Calculated properties

Compound	Case	Theory	Remark	Result
amorphous InGaZnO_x (In/Ga/Zn molar ratio 1/1/2)	Zn atom (bonded to 3 O; 3.47 Å from the defect) at an O vacancy (charge 0; the missing O was bonded to 1 In, 1 Ga and 2 Zn; nearest metals In at 1.5 Å, Zn at 2.2 Å, Zn at 2.3 Å, Ga at 2.7 Å and Zn at 3.5 Å)	LAK on r2SCAN geometries	such values missed their lab check; a learned potential made the glass	⁶⁷Zn quadrupolar coupling constant C_Q 51.0 MHz
Ti(NH$_{3}$)Cl$_{2}$(a) → Ti(NH$_{2}$)Cl$_{2}$(a) + H(a) on TiN(100)-N/Ti	-	RPBE//rev-vdW-DF2	-	E$_{a}$ from the adsorbed reactant 0.92 eV
Pd substituting for Mo in free-standing monolayer 2H-MoSe$_{2}$	-	r2SCAN+rVV10 + spin-orbit coupling	such values missed their lab check	transition level ε(2-/1-) measured from the VBM 1.93 eV; transition level ε(2-/1-) measured down from the CBM -0.46 eV; charge-state transition energy E(-1/-2) on the absolute vacuum scale -3.55 eV
octamethylcyclotetrasiloxane adsorbed on α-cristobalite SiO2(101) with 4.9 single silanols per nm²	adsorbed without dissociation, 0.61/nm²	HSE06-D3//r2SCAN+rVV10	the same calculation in r2SCAN+rVV10 missed its lab check	adsorption energy (negative if bound) -1.22 eV
H abstraction from adsorbed cyclo[C(CH$_{2}$CH$_{3}$)CH$_{2}$CH$_{2}$CH$_{2}$CH$_{2}$] giving adsorbed cyclo[C(CH$_{2}$CH$_{3}$)CH$_{2}$CH$_{2}$CH$_{2}$CH] and adsorbed H on Ru/Si-terminated CsCl-type RuSi(110)	-	optB88-vdW//rev-vdW-DF2	not checked against measurements	reaction energy with each species adsorbed separately 0.08 eV
gas-phase reaction RhCl(PF3)2 → Rh(PF3)2 + Cl	-	a collision-limit estimate on PBE0-D3(BJ) with Lindemann falloff	not checked against measurements	log10(k$_{max}$ / s⁻¹) at 300 °C in 100 Pa N$_{2}$, with k$_{max}$ an upper bound on the rate constant -14.8
SiH$_{2}$ on bare TiO$_{2}$ anatase (101)	adsorbed without dissociation, 0.86/nm²	r2SCAN+rVV10	not checked against measurements; the gap nearly closes, so it's sensitive to the cell and method	adsorption energy (negative if bound) -4.07 eV
gas-phase dissociation ZrCl3(OMe)⁻ → ZrCl3⁻ + OCH3	-	ωB97M-V//ωB97X-D3(BJ)	not checked against measurements; a ground state's spin is unsure	dissociation energy at 0 K 4.56 eV
gas-phase ion-pair formation e⁻ + ZrMeCl2 → ZrCl2⁺ + CH3⁻ + e⁻	-	r2SCAN-D4//ωB97X-D3(BJ)	not checked against measurements	thermochemical threshold at 0 K 10.31 eV
amorphous Si3N4 with 4.3 NH2 and 4.3 NH per nm²	reaction [C5H7O2]* + MoCp2H2 → H* + [C5H7O2]MoH(C5H5)2 (MoCp2H2 = bis(cyclopentadienyl)dihydridomolybdenum) at a full inhibitor layer of acetylacetone (enol) (bound by Hacac + NH2* → C5H7O2* + NH3; 3.4 per nm²), 1.16 nm² cell, gas at 10 Pa	transition-state theory on HSE06-D3(BJ)//r2SCAN+rVV10	not checked against measurements; a structure isn't fully relaxed; from a constrained structure, not a true saddle; its edge-sharing tetrahedra may be unusually reactive; one patch of a glass that a learned potential made; the final products' energy is unknown; the slab has a lower form; with estimated vibrations	log₁₀ of the net reaction rate per surface site (s⁻¹) at 150 °C, side reactions ignored -70.9; log₁₀ of the net reaction rate per surface site (s⁻¹) at 250 °C, side reactions ignored -57.7; log₁₀ of the net reaction rate per surface site (s⁻¹) at 350 °C, side reactions ignored -48.7
acac overlayer on the (211) face of iridium	1.82 nm² cell, acac: acetylacetonate	rev-vdW-DF2	not checked against measurements; lies above a mixture of thinner and denser layers in rev-vdW-DF2	adlayer energy of formation normalized per adsorbate, 3.3 adsorbates per nm², reference gases CH$_{4}$, H$_{2}$O and H$_{2}$ 4.22 eV
isolated Sc⁰–Pb⁰ atom pair	lowest-lying state found, measured from the free-atom dissociation limit	scalar-relativistic LDA	not checked against measurements	pair potential V(r) at r = 0.3 Å 9704.3 eV; pair potential V(r) at r = 0.35 Å 6512.8 eV; pair potential V(r) at r = 0.4 Å 4478.2 eV; pair potential V(r) at r = 0.45 Å 3168.9 eV; pair potential V(r) at r = 0.5 Å 2310.5 eV; pair potential V(r) at r = 0.6 Å 1301.5 eV